crystal, space group, system, theory, remark, result
Mg2C3 (dimagnesium tricarbide), "C2/m, #12", T/K = 600, r²SCAN, -, lattice thermal conductivity κL in the a direction 7.2 W m⁻¹ K⁻¹; lattice thermal conductivity along the b axis 5.9 W m⁻¹ K⁻¹; LTC along the c-axis 6.5 W m⁻¹ K⁻¹
Sr2PtTiO6, "P2_1/c, #14", T/K = 300, r²SCAN, -, "κph 3.7 W m⁻¹ K⁻¹; isotopically pure κph 3.7 W m⁻¹ K⁻¹; phonon thermal conductivity κph in grains of size 100 nm 3.0 W m⁻¹ K⁻¹; lattice thermal diffusivity 1.4 mm²/s; ρc_v 2.73 MJ/(m³ K); anharmonic linewidth/frequency (heat-capacity-weighted, %) 2.9"
Zr3Al4C6, R-3m, at 600 K, r²SCAN, "metallic, and in good metals electrons carry most of the heat; by r2SCAN, their part is 20 W/(m K) at 300 K; the lattice part leaves out scattering by electrons, so may be too high", "κph 10 W m⁻¹ K⁻¹; isotopically pure κph 11 W m⁻¹ K⁻¹; phonon thermal conductivity κph in grains of size 100 nm 8.2 W m⁻¹ K⁻¹; lattice thermal diffusivity 3.4 mm²/s; ρc_v 3.08 MJ/(m³ K); anharmonic linewidth/frequency (heat-capacity-weighted, %) 1.6"
Ba5Pt2O9, "P321, #150", T/K = 300, r²SCAN, -, lattice thermal conductivity κL in the a direction 1.5 W m⁻¹ K⁻¹; lattice thermal conductivity along the b axis 1.5 W m⁻¹ K⁻¹; LTC along the c-axis 2.2 W m⁻¹ K⁻¹
CuNbO3F, P-1, at 600 K, r²SCAN, -, lattice thermal conductivity κL in the a direction 4.0 W m⁻¹ K⁻¹; lattice thermal conductivity along the b axis 2.7 W m⁻¹ K⁻¹; LTC along the c-axis 4.4 W m⁻¹ K⁻¹
MgHgSe2, "Pmn2_1, #31", T/K = 300, r2SCAN+rVV10, -, lattice thermal conductivity κL in the a direction 1.1 W m⁻¹ K⁻¹; lattice thermal conductivity along the b axis 0.43 W m⁻¹ K⁻¹; LTC along the c-axis 0.70 W m⁻¹ K⁻¹
double perovskite NaHoNiWO6, -, T/K = 600, r2SCAN+U, -, "κph 2.4 W m⁻¹ K⁻¹; isotopically pure κph 2.4 W m⁻¹ K⁻¹; phonon thermal conductivity κph in grains of size 100 nm 1.9 W m⁻¹ K⁻¹; lattice thermal diffusivity 0.70 mm²/s; ρc_v 3.42 MJ/(m³ K); anharmonic linewidth/frequency (heat-capacity-weighted, %) 5.4"
CeHf3O8, "P1, #1", T/K = 600, r²SCAN, -, "κph 2.9 W m⁻¹ K⁻¹; isotopically pure κph 2.9 W m⁻¹ K⁻¹; phonon thermal conductivity κph in grains of size 100 nm 2.5 W m⁻¹ K⁻¹; lattice thermal diffusivity 0.87 mm²/s; ρc_v 3.27 MJ/(m³ K); anharmonic linewidth/frequency (heat-capacity-weighted, %) 5.5"